[PBE] lead lanthanum tin oxide (PbLa2SnO6) in R3, #146: calculated band gap = 2.55 eV
[PBE+D3(BJ)] ordered GaTe0.75Se0.25 in P3m1, #156, +2.25% biaxial strain in (0001), no Poisson relaxation: calculated band gap = 0.23 eV
[HSE06] ordered In0.5Al0.5Sb in P-4m2, #115: calculated band gap = 1.30 eV
[HSE06@PBE] Sr2SbTaO6 in I4/m, #87: calculated band gap = 2.98 eV
[PBE] hafnium(IV) oxide in P4_2/nmc, #137, (001) biaxial strain, ε = -1%: calculated band gap = 4.65 eV [experimental value: unstrained HfO2 (amorphous): band gap = 5.7 eV (electron energy loss spectroscopy)]
[PBE] cesium mercury indium bromide (Cs2HgInBr6) in Fm-3m, #225, P = 1.5 GPa: calculated band gap = 0.00 eV
[HSE06] Sn3SiO8 in R-3: calculated band gap = 2.96 eV
[PW91] ordered Hf0.5Ti0.5O2 in P-4m2, #115: calculated band gap = 2.38 eV [experimental value: Hf0.5Ti0.5O2 (orthorhombic, Pbcn): optical gap = 3.42 eV (film, annealed, indirect allowed transition, XPS Hf:Ti 0.38:0.62, optical absorption)]